At the r²SCAN level, GeSe4Sr2 (Ama2) shows a magnetization M of 0.0 Bohr magnetons per atom.
At the r²SCAN+rVV10 level, KNbTe4Tl2 (I-42m) shows a magnetization M of 0.0 Bohr magnetons per atom.
According to HSE, KHF2 (Pnnm) has a magnetization M of 0.0 Bohr magnetons per atom.
At the r²SCAN+rVV10 level, GeNO2Sc (R3m) shows a magnetization M of 0.0 Bohr magnetons per atom.
According to HSE, PON (Cc) has a magnetization M of 0.0 Bohr magnetons per atom.
According to r²SCAN+rVV10, CsAgZnTe2 (P21/c) has a magnetization M of 0.0 Bohr magnetons per atom.
According to r²SCAN+rVV10, HfSe4SnTl2 (C2/c) has a magnetization M of 0.0 Bohr magnetons per atom.
At the r²SCAN level, BaMg2SSe2 (Cmc21) shows a magnetization M of 0.0 Bohr magnetons per atom.
According to r²SCAN+rVV10, cubic perovskite silver tantalate has a magnetization M of 0.0 Bohr magnetons per atom.
According to r²SCAN, C15 Co2Ti has a magnetization M of 0.7 Bohr magnetons per atom.
At the r²SCAN+rVV10 level, La3NbSb5 (P63/mcm) shows a magnetization M of 0.0 Bohr magnetons per atom.
At the GGA-PBEsol level, Al2Ga3ZnZr2 (I4mm) shows a magnetization M of 0.0 Bohr magnetons per atom.
At the r²SCAN level, LiSc(TeO3)2 (R3) shows a magnetization M of 0.0 Bohr magnetons per atom.
According to r²SCAN+rVV10, Rb2HfAs2 (Ibam) has a magnetization M of 0.0 Bohr magnetons per atom.
According to r²SCAN, alpha-tin monosulfide has a magnetization M of 0.0 Bohr magnetons per atom.
According to r²SCAN+rVV10, Tl2O (P-3m1) has a magnetization M of 0.0 Bohr magnetons per atom.